the gas-phase dissociative electron attachment e⁻ + CuClBr → CuBr⁻ + Cl by CCSD(T)//ωB97X-D3(BJ) (remark: not checked against measurements) -> thermochemical threshold at 0 K 1.09 eV
the gas-phase ion-pair formation e⁻ + PH(NH2) → P(NH2)⁺ + H⁻ + e⁻ by CCSD(T)//ωB97X-D3(BJ) (remark: not checked against measurements; a structure keeps a stray imaginary mode) -> thermochemical threshold at 0 K 9.97 eV
appearance of Cl⁺ from gaseous Se(SiH₃)Cl under electron impact (co-products: Se(SiH₃) + 2 e⁻) by PBE0-D3(BJ)//ωB97X-D3(BJ) (remark: not checked against measurements) -> thermochemical threshold at 0 K 15.54 eV
gas-phase ion-pair formation e⁻ + Ta(CH2Ph)Cl4 → Ta(CH2Ph)Cl3⁺ + Cl⁻ + e⁻ by ωB97M-V//ωB97X-D3(BJ) (remark: not checked against measurements) -> thermochemical threshold at 0 K 6.51 eV
gas-phase dissociative ionization e⁻ + AlMeCl → AlCl⁺ + CH3 + 2 e⁻ by B2GP-PLYP-D3(BJ)//ωB97X-D3(BJ) (remark: not checked against measurements) -> thermochemical threshold at 0 K 10.57 eV
gas-phase dissociative ionization e⁻ + Ir(C5Me5)(C2H4) → Ir(C5Me5)⁺ + C2H4 + 2 e⁻ by PBE0-D3(BJ)//ωB97X-D3(BJ) (remark: not checked against measurements) -> thermochemical threshold at 0 K 8.73 eV
dissociative electron capture by gaseous SiFBrI₂ to give SiFBrI⁻ and atomic iodine by CCSD(T)//ωB97X-D3(BJ) (remark: not checked against measurements) -> thermochemical threshold at 0 K -0.04 eV
FeI₂⁺ + I + 2e⁻ channel in electron ionization of gaseous FeI₃ by PBE0-D3(BJ)//ωB97X-D3(BJ) (remark: not checked against measurements; includes a large, rough spin-orbit shift; a ground state's spin is unsure) -> thermochemical threshold at 0 K 10.48 eV
the gas-phase ion-pair formation e⁻ + Ir(allyl)(CO) → Ir(CO)⁻ + allyl⁺ + e⁻ by PBE0-D3(BJ)//ωB97X-D3(BJ) (remark: not checked against measurements) -> thermochemical threshold at 0 K 9.96 eV
dissociative electron capture by gaseous BiI₃ to give BiI₂⁻ and atomic iodine by ωB97M-V//ωB97X-D3(BJ) (remark: not checked against measurements) -> thermochemical threshold at 0 K -0.80 eV
dissociative ionization of gaseous SbO by electron impact to give Sb + O⁺ + 2 e⁻ by CCSD(T)//ωB97X-D3(BJ) (remark: not checked against measurements) -> thermochemical threshold at 0 K 17.65 eV
gas-phase dissociative ionization e⁻ + BMe2(NMe2) → BMe(NMe2)⁺ + CH3 + 2 e⁻ by r2SCAN-D4//ωB97X-D3(BJ) (remark: not checked against measurements) -> thermochemical threshold at 0 K 9.77 eV
gas-phase ion-pair formation e⁻ + GeCl3(OtBu) → GeCl2(OtBu)⁺ + Cl⁻ + e⁻ by B2GP-PLYP-D3(BJ)//ωB97X-D3(BJ) (remark: not checked against measurements) -> thermochemical threshold at 0 K 7.97 eV
gas-phase dissociative electron attachment e⁻ + Sn(dmamp)2 → Sn(dmamp)⁻ (rearranged) + dmamp, dmamp: 1-dimethylamino-2-methyl-2-propoxo by PBE0-D3(BJ)//ωB97X-D3(BJ) (remark: not checked against measurements) -> thermochemical threshold at 0 K 3.25 eV
dissociative (e,2e) ionization of gas-phase Mo(O₂CH) to Mo⁺ and neutral O₂CH by PBE0-D3(BJ)//ωB97X-D3(BJ) (remark: not checked against measurements) -> thermochemical threshold at 0 K 10.70 eV
gas-phase ion-pair formation e⁻ + Ge2 → Ge⁺ + Ge⁻ + e⁻, parent molecule: digermanium by ωB97M-V//ωB97X-D3(BJ) (remark: not checked against measurements) -> thermochemical threshold at 0 K 9.09 eV